With r2SCAN, we obtain for Li2Ge2O5 in Imm2 a shear modulus of 34 GPa and a modulus of elasticity of 86 GPa.
With r²SCAN+U, we obtain for MgCoMo4O8 in F-43m a volume per atom of 12 Å^3/atom.